formula	space group	method	remark	net magnetic moment μ [μB per atom]
HfNi2	I4/mmm	r²SCAN	-	0.00
TiPdAl	P63/mmc	r2SCAN+rVV10	-	0.00
KCdGe	P21/c	r²SCAN	-	0.00
Ta6Mo5Os	Immm	r2SCAN+rVV10	-	0.00
Nb3Ga	P42/n	r²SCAN	-	0.00
Dy3Co3Zn	Cmcm	r2SCAN+rVV10	4f moments left out	0.00
211 MAX phase Nb2AlC	-	r²SCAN	-	0.00
Ni6AlSi	P4/mmm	OFR2	-	0.14
telluronevskite (Bi3TeSe2)	-	HSE06	-	0.00
Np2IrZnGe2	Pmc21	r²SCAN	the magnetic order is undecided	1.22
Ba6ZrS8	Fm-3m	r2SCAN+rVV10	-	0.00
NaMnGe	P4/nmm	r²SCAN	-	1.31
Zr4GeC2	Cmcm	r2SCAN+rVV10	-	0.00
YAlTeO6	P-31c	r²SCAN	-	0.00
Sr2RhCu2	Immm	r²SCAN	-	0.00
B20 OsSi	-	r2SCAN+rVV10	-	0.00
Sc2BiO	P4/nmm	r²SCAN	-	0.00
ordered Hg0.75Zn0.25Te	I-42m	HSEsol	-	0.00
TiW2O8	P2/c	HSE06	-	0.00
La5CuPb3	P63/mcm	r²SCAN	-	0.21
SmPd2Ga	Pnma	r²SCAN	4f moments left out	0.00
SiO2	Pm-3m	r²SCAN	-	0.00
Ag2SiS3	P21/c	r2SCAN+rVV10	-	0.00
PdTiTe2	P-3m1	r2SCAN+rVV10	the magnetic order is undecided	0.00
Ca2GaSbN4	Pmn21	HSE06	-	0.00
SrBi3	Pm-3m	GGA-PBEsol	-	0.00
NiIrCl6	P-31c	r2SCAN+rVV10	-	0.12
Zn3Ga2Se6	C2	r2SCAN+rVV10	-	0.00
Rb2HfW3O12	R-3m	r²SCAN	-	0.00
Cu4P3Se4	P-1	r²SCAN	-	0.00
FeCoSn2	P2/m	r²SCAN	-	0.00
RuO2	Pa-3	r²SCAN	-	0.00